Simulation summary

Task: estimate the DFT (r2SCAN) result for N on O's site near the interface of amorphous HfO2 on amorphous In3GaZn2O8 (6.4 Å into the amorphous In3GaZn2O8 from interface 1, at a site bonded to 1 Ga + 2 In + 1 Zn) (remark: one site in one model; shallow levels aren't counted; includes a wider rearrangement of the stack; a more oxidized form may be more stable; its depth differs with its charge).
Answer: equilibrium charge state for E$_F$ = E$_{VBM}$ of a-In$_3$GaZn$_2$O$_8$ 5 e and stable charge state with the Fermi level at the conduction band minimum of a-In$_3$GaZn$_2$O$_8$ -1 e